Simulation summary

DFT-r2SCAN gives LaSbS2F2 in Pmn2_1, no. 31 (+1.5% (001) biaxial strain) (remark: doubtful: two programs disagree under PBEsol) a shortest distance from La to its first shell of neighbours of 2.382 Å.